Calculated properties

Compound & System & Method & Mixing energy relative to isostructural GaSe and InSe sheets [meV per atom] \\
\hline
indium gallium selenide (InGa2Se3) & nanosheet & PBEsol & 7.830 \\